r2SCAN+rVV10 gives the reaction MoCl5 → MoCl4* + Cl* on hydroxyl-covered hexagonal La2O3(0001) (OH coverage 10.0 nm⁻²) (lateral cell area: 1.20 nm²) (remark: other bonds change too; the slab has a lower form; the surface has many forms, and lower ones may exist) a Bader partial charge on the reacting La atom in the transition-state structure of 2.13 e, a Bader partial charge on the reacting O atom in the transition-state structure of -0.96 e, a Bader partial charge on the reacting Mo atom in the transition-state structure of 2.22 e and a Bader partial charge on the reacting Cl atom in the transition-state structure of -0.77 e.